Calculated properties

We ran LDA+U on Pb2SnTiO6 (P4mm) (started as P4mm) and found that its V/N is 12.9 Å³ per atom.